Relaxed structures from a DFT study of interstitial N at the threading edge (a-type) dislocation in AlN (P63mc)

They can include metastable forms and reference structures, such as a clean host or a free molecule. Learned potentials proposed many of the starting structures, and made any amorphous part.

The defect in the perfect supercell (Al336N337, net moment 1 μB), relaxed in r2SCAN:
673
Lattice="17.088 -18.8346 0 20.1949 18.8346 0 0 0 9.9566" pbc="T T T"
N 33.875 -1.965 0.074
Al 32.409 -0.855 0.116
Al 17.018 15.043 0.117
N 17.113 -17.017 1.87
N 15.538 -14.346 1.878
N 18.654 -14.337 1.878
N 21.758 -14.344 1.879
N 10.873 -11.658 1.884
N 13.981 -11.658 1.882
N 17.09 -11.656 1.88
N 20.2 -11.653 1.881
N 23.305 -11.657 1.882
N 9.321 -8.969 1.883
N 12.427 -8.969 1.883
N 15.534 -8.968 1.882
N 18.641 -8.967 1.882
N 21.749 -8.966 1.883
N 24.854 -8.969 1.884
N 7.769 -6.279 1.882
N 10.875 -6.279 1.882
N 13.981 -6.278 1.883
N 17.086 -6.278 1.883
N 20.192 -6.277 1.884
N 23.298 -6.278 1.885
N 26.402 -6.281 1.887
N 29.506 -6.287 1.889
N 6.219 -3.588 1.88
N 9.324 -3.588 1.882
N 12.429 -3.588 1.883
N 15.534 -3.588 1.883
N 18.638 -3.587 1.884
N 21.743 -3.587 1.885
N 24.846 -3.588 1.886
N 27.948 -3.59 1.889
N 31.057 -3.594 1.888
N 1.587 -0.888 1.87
N 4.679 -0.893 1.878
N 7.777 -0.896 1.881
N 10.879 -0.897 1.882
N 13.982 -0.898 1.883
N 17.086 -0.897 1.884
N 20.189 -0.896 1.885
N 23.291 -0.895 1.886
N 26.388 -0.895 1.888
N 29.478 -0.897 1.888
N 35.794 -0.86 1.865
N 3.124 1.803 1.876
N 6.225 1.797 1.879
N 9.327 1.794 1.882
N 12.431 1.792 1.883
N 15.535 1.793 1.884
N 18.639 1.794 1.885
N 21.744 1.795 1.885
N 24.848 1.796 1.886
N 27.952 1.797 1.889
N 31.053 1.811 1.883
N 34.171 1.795 1.873
N 7.773 4.486 1.882
N 10.876 4.482 1.883
N 13.982 4.481 1.884
N 17.088 4.482 1.885
N 20.193 4.484 1.885
N 23.299 4.485 1.885
N 26.405 4.487 1.886
N 29.509 4.491 1.885
N 32.621 4.487 1.884
N 9.322 7.173 1.884
N 12.425 7.167 1.885
N 15.534 7.169 1.886
N 18.641 7.172 1.886
N 21.748 7.173 1.885
N 24.854 7.176 1.885
N 27.96 7.177 1.884
N 13.973 9.849 1.887
N 10.87 9.861 1.886
N 17.086 9.857 1.889
N 20.197 9.858 1.885
N 23.302 9.865 1.884
N 26.409 9.866 1.883
N 15.515 12.525 1.888
N 18.648 12.535 1.884
N 21.75 12.554 1.885
N 24.857 12.556 1.882
N 20.194 15.243 1.873
N 23.307 15.248 1.878
N 32.512 -0.849 1.99
N 17.073 15.128 1.99
Al 34.164 -1.8 2.252
Al 13.984 -15.243 2.468
Al 17.1 -15.23 2.468
Al 20.204 -15.239 2.468
Al 12.428 -12.554 2.473
Al 15.536 -12.553 2.469
Al 21.752 -12.552 2.471
Al 18.647 -12.547 2.47
Al 10.874 -9.865 2.473
Al 13.981 -9.865 2.472
Al 17.088 -9.863 2.471
Al 20.196 -9.861 2.472
Al 23.301 -9.864 2.473
Al 26.405 -9.869 2.474
Al 9.322 -7.176 2.472
Al 12.428 -7.175 2.472
Al 15.534 -7.175 2.472
Al 18.639 -7.174 2.472
Al 21.745 -7.174 2.474
Al 24.849 -7.176 2.475
Al 27.952 -7.181 2.477
Al 4.665 -4.485 2.47
Al 7.771 -4.486 2.471
Al 10.876 -4.486 2.472
Al 13.981 -4.485 2.472
Al 17.086 -4.484 2.473
Al 20.191 -4.484 2.474
Al 23.294 -4.485 2.475
Al 26.397 -4.488 2.477
Al 29.499 -4.492 2.476
Al 3.129 -1.792 2.468
Al 6.226 -1.794 2.47
Al 9.327 -1.795 2.471
Al 12.43 -1.795 2.472
Al 15.534 -1.795 2.473
Al 18.638 -1.794 2.474
Al 21.741 -1.794 2.475
Al 24.841 -1.794 2.477
Al 27.934 -1.796 2.481
Al 31.009 -1.808 2.517
Al 1.57 0.906 2.462
Al 4.673 0.9 2.467
Al 7.775 0.897 2.47
Al 10.878 0.896 2.472
Al 13.983 0.896 2.473
Al 17.087 0.896 2.474
Al 20.192 0.897 2.475
Al 23.296 0.898 2.475
Al 26.399 0.899 2.477
Al 29.506 0.899 2.477
Al 32.605 0.935 2.502
Al 35.745 0.928 2.456
Al 6.22 3.59 2.47
Al 9.324 3.586 2.472
Al 12.429 3.585 2.473
Al 15.535 3.586 2.474
Al 18.641 3.587 2.475
Al 21.746 3.588 2.475
Al 24.852 3.589 2.475
Al 27.958 3.591 2.476
Al 31.062 3.598 2.477
Al 7.768 6.278 2.472
Al 10.872 6.274 2.474
Al 13.98 6.274 2.475
Al 17.088 6.275 2.475
Al 20.195 6.277 2.475
Al 23.301 6.278 2.475
Al 26.407 6.28 2.474
Al 29.513 6.283 2.474
Al 12.42 8.959 2.477
Al 15.531 8.962 2.477
Al 18.642 8.965 2.476
Al 21.75 8.966 2.475
Al 24.856 8.969 2.474
Al 27.962 8.97 2.473
Al 13.965 11.639 2.481
Al 20.201 11.649 2.477
Al 17.085 11.651 2.477
Al 23.304 11.659 2.473
Al 26.41 11.66 2.472
Al 15.492 14.307 2.517
Al 18.665 14.317 2.502
Al 21.754 14.351 2.468
Al 20.231 17.039 2.456
N 34.183 -1.789 4.303
N 35.74 0.932 4.339
N 20.23 17.033 4.339
N 13.984 -15.24 4.37
N 17.097 -15.232 4.366
N 20.202 -15.241 4.367
N 12.427 -12.554 4.372
N 15.536 -12.552 4.369
N 21.751 -12.552 4.37
N 18.646 -12.547 4.369
N 10.874 -9.865 4.372
N 13.981 -9.864 4.371
N 17.088 -9.863 4.371
N 20.195 -9.861 4.371
N 23.3 -9.864 4.372
N 26.405 -9.868 4.374
N 9.322 -7.176 4.372
N 12.428 -7.176 4.372
N 15.534 -7.175 4.372
N 18.64 -7.173 4.372
N 21.745 -7.173 4.373
N 24.849 -7.176 4.374
N 27.953 -7.18 4.376
N 4.666 -4.485 4.369
N 7.771 -4.486 4.37
N 10.876 -4.486 4.371
N 13.981 -4.485 4.372
N 17.086 -4.484 4.372
N 20.191 -4.484 4.373
N 23.295 -4.485 4.374
N 26.398 -4.487 4.376
N 29.5 -4.492 4.378
N 3.125 -1.793 4.366
N 6.225 -1.795 4.369
N 9.327 -1.795 4.37
N 12.43 -1.795 4.372
N 15.535 -1.795 4.373
N 18.639 -1.794 4.373
N 21.742 -1.794 4.374
N 24.844 -1.794 4.376
N 27.945 -1.796 4.38
N 31.033 -1.811 4.397
N 1.565 0.904 4.36
N 4.67 0.9 4.367
N 7.774 0.897 4.37
N 10.878 0.895 4.371
N 13.983 0.896 4.373
N 17.088 0.896 4.373
N 20.192 0.897 4.374
N 23.297 0.898 4.375
N 26.403 0.898 4.377
N 29.512 0.898 4.378
N 32.62 0.925 4.386
N 6.219 3.59 4.369
N 9.323 3.586 4.371
N 12.429 3.586 4.373
N 15.535 3.586 4.374
N 18.641 3.587 4.374
N 21.747 3.588 4.375
N 24.853 3.589 4.375
N 27.959 3.59 4.376
N 31.065 3.592 4.378
N 7.768 6.278 4.372
N 10.873 6.275 4.373
N 13.98 6.275 4.375
N 17.088 6.276 4.375
N 20.195 6.278 4.375
N 23.301 6.278 4.375
N 26.408 6.279 4.374
N 29.514 6.281 4.374
N 12.422 8.962 4.376
N 15.532 8.965 4.377
N 18.641 8.967 4.376
N 21.749 8.967 4.375
N 24.855 8.969 4.373
N 27.962 8.97 4.373
N 13.97 11.647 4.38
N 17.087 11.657 4.378
N 20.197 11.655 4.378
N 23.304 11.659 4.373
N 26.41 11.659 4.372
N 15.501 14.329 4.397
N 18.664 14.335 4.387
N 21.756 14.349 4.37
Al 17.102 -17.028 4.948
Al 1.572 -0.891 4.948
Al 32.614 -0.896 4.884
Al 35.757 -0.881 4.852
Al 17.084 15.241 4.884
Al 15.538 -14.345 4.957
Al 18.651 -14.341 4.956
Al 21.755 -14.346 4.958
Al 10.874 -11.659 4.962
Al 13.982 -11.658 4.96
Al 17.09 -11.656 4.959
Al 20.199 -11.654 4.96
Al 23.304 -11.658 4.961
Al 9.321 -8.969 4.962
Al 12.428 -8.969 4.961
Al 15.534 -8.968 4.96
Al 18.641 -8.967 4.961
Al 21.748 -8.966 4.962
Al 24.853 -8.969 4.963
Al 7.769 -6.279 4.961
Al 10.875 -6.279 4.961
Al 13.981 -6.278 4.961
Al 17.086 -6.278 4.962
Al 20.192 -6.277 4.962
Al 23.297 -6.278 4.963
Al 26.402 -6.281 4.965
Al 29.506 -6.285 4.967
Al 6.219 -3.588 4.959
Al 9.324 -3.589 4.96
Al 12.429 -3.588 4.961
Al 15.534 -3.588 4.962
Al 18.638 -3.587 4.963
Al 21.743 -3.587 4.964
Al 24.847 -3.588 4.965
Al 27.95 -3.591 4.967
Al 31.048 -3.599 4.984
Al 4.674 -0.894 4.956
Al 7.776 -0.897 4.959
Al 10.878 -0.898 4.961
Al 13.982 -0.898 4.962
Al 17.086 -0.897 4.963
Al 20.19 -0.896 4.964
Al 23.293 -0.896 4.965
Al 26.395 -0.896 4.967
Al 29.495 -0.895 4.975
Al 3.118 1.8 4.954
Al 6.222 1.796 4.958
Al 9.326 1.793 4.96
Al 12.43 1.792 4.962
Al 15.535 1.793 4.963
Al 18.64 1.794 4.963
Al 21.745 1.795 4.964
Al 24.85 1.795 4.965
Al 27.957 1.796 4.965
Al 31.063 1.8 4.976
Al 34.183 1.801 4.962
Al 7.771 4.485 4.96
Al 10.876 4.482 4.962
Al 13.982 4.482 4.963
Al 17.088 4.483 4.964
Al 20.194 4.484 4.964
Al 23.3 4.485 4.964
Al 26.406 4.486 4.964
Al 29.512 4.488 4.965
Al 32.623 4.486 4.961
Al 9.32 7.173 4.963
Al 12.426 7.169 4.964
Al 15.534 7.171 4.965
Al 18.641 7.173 4.965
Al 21.748 7.174 4.964
Al 24.854 7.176 4.963
Al 27.961 7.177 4.963
Al 10.87 9.861 4.965
Al 13.975 9.855 4.967
Al 17.087 9.862 4.965
Al 20.196 9.862 4.965
Al 23.302 9.866 4.963
Al 26.409 9.866 4.962
Al 15.525 12.539 4.976
Al 18.643 12.549 4.976
Al 21.75 12.557 4.962
Al 24.857 12.556 4.96
Al 23.309 15.248 4.957
Al 20.204 15.25 4.962
N 35.804 -0.854 6.728
N 17.112 -17.021 6.846
N 1.583 -0.887 6.846
N 32.606 -0.9 6.805
N 17.077 15.236 6.805
N 15.537 -14.347 6.858
N 18.654 -14.338 6.854
N 21.758 -14.344 6.857
N 10.874 -11.66 6.862
N 13.981 -11.659 6.86
N 17.09 -11.656 6.859
N 20.2 -11.653 6.859
N 23.305 -11.657 6.86
N 9.321 -8.97 6.861
N 12.427 -8.969 6.861
N 15.534 -8.968 6.86
N 18.641 -8.967 6.86
N 21.749 -8.966 6.861
N 24.854 -8.969 6.862
N 7.769 -6.279 6.86
N 10.875 -6.279 6.861
N 13.98 -6.279 6.861
N 17.086 -6.278 6.861
N 20.192 -6.277 6.862
N 23.298 -6.277 6.863
N 26.403 -6.28 6.864
N 29.508 -6.283 6.867
N 6.218 -3.588 6.859
N 9.324 -3.589 6.86
N 12.429 -3.588 6.861
N 15.534 -3.588 6.861
N 18.639 -3.587 6.862
N 21.743 -3.587 6.863
N 24.848 -3.587 6.865
N 27.953 -3.59 6.867
N 31.057 -3.594 6.88
N 4.678 -0.893 6.854
N 7.777 -0.896 6.858
N 10.879 -0.898 6.86
N 13.982 -0.897 6.861
N 17.086 -0.897 6.862
N 20.19 -0.896 6.863
N 23.293 -0.895 6.864
N 26.396 -0.895 6.865
N 29.498 -0.894 6.869
N 3.124 1.803 6.853
N 6.225 1.797 6.857
N 9.327 1.794 6.86
N 12.431 1.793 6.861
N 15.535 1.793 6.862
N 18.64 1.794 6.863
N 21.744 1.795 6.864
N 24.85 1.796 6.865
N 27.956 1.796 6.866
N 31.068 1.79 6.876
N 34.181 1.789 6.865
N 7.773 4.486 6.86
N 10.877 4.482 6.861
N 13.982 4.482 6.863
N 17.088 4.483 6.863
N 20.194 4.485 6.864
N 23.299 4.486 6.864
N 26.406 4.486 6.864
N 29.514 4.485 6.865
N 32.624 4.483 6.861
N 9.322 7.174 6.862
N 12.427 7.169 6.863
N 15.534 7.171 6.864
N 18.641 7.174 6.864
N 21.747 7.175 6.864
N 24.854 7.176 6.863
N 27.961 7.175 6.863
N 10.871 9.862 6.864
N 13.976 9.856 6.865
N 17.087 9.861 6.866
N 20.194 9.866 6.865
N 23.301 9.867 6.863
N 26.409 9.866 6.862
N 15.528 12.542 6.869
N 18.638 12.558 6.876
N 21.748 12.559 6.862
N 24.857 12.556 6.86
N 23.306 15.248 6.858
N 20.193 15.254 6.865
Al 34.224 -1.765 7.162
Al 13.984 -15.248 7.45
Al 17.1 -15.232 7.44
Al 20.204 -15.239 7.444
Al 12.428 -12.557 7.45
Al 15.536 -12.553 7.448
Al 21.752 -12.552 7.448
Al 18.647 -12.547 7.447
Al 13.981 -9.865 7.45
Al 17.088 -9.863 7.449
Al 20.196 -9.861 7.45
Al 4.664 -4.485 7.448
Al 7.771 -4.486 7.449
Al 10.876 -4.486 7.45
Al 3.127 -1.791 7.441
Al 6.226 -1.794 7.447
Al 9.327 -1.795 7.449
Al 31.061 -1.792 7.439
Al 1.571 0.907 7.436
Al 4.673 0.9 7.444
Al 7.775 0.897 7.448
Al 10.878 0.896 7.45
Al 32.627 0.876 7.445
Al 35.755 0.905 7.42
Al 6.22 3.59 7.448
Al 9.324 3.587 7.45
Al 15.531 14.344 7.44
Al 18.625 14.365 7.446
Al 21.749 14.354 7.45
Al 20.215 17.059 7.42
Al 10.874 -9.866 7.451
Al 23.301 -9.864 7.451
Al 26.406 -9.868 7.452
Al 9.322 -7.176 7.45
Al 12.428 -7.176 7.45
Al 15.534 -7.175 7.45
Al 18.64 -7.174 7.451
Al 21.745 -7.173 7.452
Al 24.85 -7.176 7.453
Al 27.954 -7.18 7.455
Al 13.981 -4.485 7.451
Al 17.086 -4.484 7.451
Al 20.191 -4.484 7.452
Al 23.295 -4.484 7.453
Al 26.399 -4.487 7.455
Al 29.503 -4.49 7.463
Al 12.43 -1.795 7.45
Al 15.534 -1.795 7.451
Al 18.638 -1.794 7.452
Al 21.742 -1.793 7.453
Al 24.844 -1.794 7.454
Al 27.946 -1.796 7.454
Al 13.983 0.896 7.451
Al 17.087 0.896 7.452
Al 20.192 0.897 7.453
Al 23.297 0.898 7.454
Al 26.402 0.898 7.454
Al 29.508 0.898 7.458
Al 12.429 3.586 7.451
Al 15.535 3.586 7.452
Al 18.641 3.587 7.453
Al 21.746 3.588 7.453
Al 24.852 3.589 7.453
Al 27.959 3.589 7.454
Al 31.07 3.588 7.452
Al 7.769 6.279 7.45
Al 10.873 6.275 7.452
Al 13.98 6.275 7.453
Al 17.088 6.276 7.453
Al 20.195 6.278 7.453
Al 23.301 6.279 7.453
Al 26.407 6.28 7.453
Al 29.515 6.279 7.452
Al 12.422 8.962 7.453
Al 15.532 8.964 7.454
Al 18.641 8.967 7.454
Al 21.748 8.969 7.453
Al 24.855 8.97 7.452
Al 27.962 8.969 7.451
Al 13.971 11.649 7.454
Al 17.085 11.654 7.458
Al 20.196 11.661 7.452
Al 23.302 11.661 7.451
Al 26.41 11.659 7.45
N 34.612 -1.543 8.948
N 13.98 -15.246 9.349
N 17.108 -15.208 9.339
N 20.206 -15.236 9.345
N 15.535 -12.551 9.348
N 21.752 -12.55 9.348
N 18.649 -12.54 9.346
N 13.981 -9.864 9.349
N 17.088 -9.862 9.349
N 20.196 -9.859 9.349
N 9.322 -7.176 9.35
N 12.428 -7.176 9.35
N 15.534 -7.174 9.35
N 4.666 -4.487 9.348
N 7.772 -4.487 9.349
N 10.877 -4.486 9.35
N 3.152 -1.796 9.339
N 6.233 -1.796 9.346
N 9.33 -1.796 9.348
N 12.431 -1.795 9.35
N 30.987 -1.797 9.342
N 1.581 0.912 9.34
N 4.677 0.9 9.345
N 7.776 0.896 9.348
N 10.879 0.895 9.35
N 35.786 0.979 9.331
N 6.221 3.59 9.347
N 9.324 3.586 9.349
N 7.768 6.278 9.35
N 26.411 11.659 9.35
N 15.491 14.283 9.342
N 21.749 14.349 9.349
N 20.295 17.049 9.331
N 12.428 -12.555 9.35
N 10.874 -9.866 9.35
N 23.3 -9.864 9.35
N 26.404 -9.869 9.352
N 18.639 -7.173 9.35
N 21.745 -7.173 9.351
N 24.848 -7.177 9.352
N 27.95 -7.182 9.354
N 13.981 -4.485 9.35
N 17.086 -4.484 9.351
N 20.19 -4.484 9.351
N 23.294 -4.485 9.352
N 26.395 -4.489 9.354
N 29.497 -4.494 9.361
N 15.535 -1.795 9.351
N 18.638 -1.794 9.351
N 21.74 -1.794 9.352
N 24.837 -1.795 9.353
N 27.922 -1.8 9.352
N 13.983 0.895 9.351
N 17.087 0.896 9.352
N 20.192 0.897 9.352
N 23.296 0.898 9.353
N 26.4 0.898 9.355
N 29.503 0.9 9.36
N 32.614 0.872 9.36
N 12.429 3.585 9.351
N 15.535 3.586 9.352
N 18.641 3.587 9.352
N 21.747 3.588 9.353
N 24.852 3.589 9.353
N 27.958 3.591 9.354
N 31.068 3.593 9.351
N 10.872 6.273 9.351
N 13.98 6.274 9.353
N 17.088 6.276 9.353
N 20.195 6.277 9.353
N 23.301 6.279 9.352
N 26.407 6.28 9.352
N 29.514 6.28 9.351
N 12.418 8.957 9.352
N 15.531 8.962 9.355
N 18.642 8.966 9.354
N 21.749 8.968 9.352
N 24.855 8.969 9.352
N 27.962 8.969 9.351
N 13.955 11.63 9.352
N 17.084 11.649 9.36
N 20.199 11.657 9.351
N 23.303 11.659 9.351
N 18.616 14.357 9.36
Al 17.135 -16.985 9.93
Al 15.538 -14.345 9.934
Al 18.659 -14.328 9.935
Al 21.759 -14.343 9.937
Al 10.874 -11.659 9.94
Al 13.981 -11.657 9.938
Al 17.09 -11.655 9.937
Al 23.305 -11.657 9.939
Al 20.201 -11.65 9.938
Al 9.321 -8.969 9.94
Al 12.427 -8.969 9.939
Al 15.534 -8.967 9.939
Al 18.641 -8.966 9.939
Al 21.748 -8.965 9.94
Al 24.852 -8.97 9.941
Al 7.769 -6.279 9.939
Al 10.875 -6.279 9.939
Al 13.981 -6.278 9.939
Al 17.086 -6.278 9.94
Al 20.192 -6.277 9.94
Al 23.297 -6.278 9.942
Al 26.4 -6.282 9.943
Al 29.502 -6.288 9.945
Al 6.22 -3.589 9.937
Al 9.325 -3.589 9.938
Al 12.429 -3.589 9.939
Al 15.534 -3.588 9.94
Al 18.638 -3.587 9.941
Al 21.742 -3.587 9.942
Al 24.845 -3.588 9.943
Al 27.945 -3.593 9.945
Al 31.054 -3.595 9.94
Al 1.626 -0.884 9.93
Al 4.69 -0.894 9.935
Al 7.78 -0.897 9.938
Al 10.88 -0.898 9.939
Al 13.983 -0.898 9.94
Al 17.086 -0.897 9.941
Al 20.189 -0.896 9.942
Al 23.29 -0.896 9.943
Al 26.383 -0.896 9.945
Al 29.453 -0.897 9.943
Al 35.944 -0.774 9.944
Al 3.13 1.807 9.933
Al 6.227 1.798 9.937
Al 9.327 1.793 9.939
Al 12.431 1.792 9.94
Al 15.535 1.793 9.941
Al 18.64 1.794 9.942
Al 21.744 1.795 9.942
Al 24.848 1.796 9.943
Al 27.951 1.799 9.946
Al 31.058 1.807 9.941
Al 34.184 1.789 9.931
Al 7.773 4.486 9.939
Al 10.876 4.481 9.94
Al 13.982 4.481 9.942
Al 17.088 4.482 9.942
Al 20.194 4.484 9.942
Al 23.299 4.486 9.942
Al 26.405 4.487 9.943
Al 29.512 4.488 9.942
Al 32.623 4.487 9.94
Al 9.32 7.173 9.941
Al 12.424 7.166 9.942
Al 15.533 7.169 9.943
Al 18.642 7.172 9.943
Al 21.748 7.174 9.942
Al 24.854 7.176 9.942
Al 27.961 7.177 9.941
Al 13.969 9.845 9.945
Al 10.868 9.86 9.943
Al 17.087 9.855 9.946
Al 20.196 9.862 9.942
Al 23.302 9.866 9.941
Al 26.409 9.866 9.94
Al 15.503 12.505 9.943
Al 18.647 12.541 9.941
Al 21.751 12.557 9.941
Al 24.858 12.555 9.939
Al 23.309 15.247 9.934
Al 20.196 15.257 9.931
